Calculated properties

## In5GaTeSe5 in Cm, sheet, 1 layer
SCAN results
remark: doubtful
IP: 5.91 eV

## PtSrRa₂O₆ in Fm3̄m, no. 225
HSE06 results
DOS near EF (about ±0.2 eV): 0.957 states/eV per atom